Simulation summary

PBE+D3(BJ) run on MgSiN2 (space group P-6m2) finished: DOS near E_F (about ±0.2 eV) = 0.617 states/eV per atom, Fermi velocity averaged over the Fermi surface = 2.060 10⁵ m/s
LDA run on Nb2VN3 (space group P-6m2), at 8 GPa finished: DOS near E_F (about ±0.2 eV) = 0.153 states/eV per atom
GGA-PBEsol run on CsNbS3 (space group Pm-3m) finished: DOS near E_F (about ±0.2 eV) = 0.397 states/eV per atom
LDA+SOC run on ordered Hf0.5Zr0.5Mo2 (space group F-43m) finished: DOS near E_F (about ±0.2 eV) = 0.563 states/eV per atom
RPBE run on Mo2RhPt (space group Pmm2), +0.8% biaxial strain in the (100) plane finished: DOS near E_F (about ±0.2 eV) = 0.893 states/eV per atom
vdW-DF-C09 run on Ba2NbTiO6 (space group P4/mmm) finished: DOS near E_F (about ±0.2 eV) = 0.198 states/eV per atom
GGA-PBE run on Sn6O (space group P-31m) finished: DOS near E_F (about ±0.2 eV) = 0.542 states/eV per atom
GGA-PBEsol run on ZrSe (space group P6_3/mmc), in the ZrTe lattice finished: DOS near E_F (about ±0.2 eV) = 0.487 states/eV per atom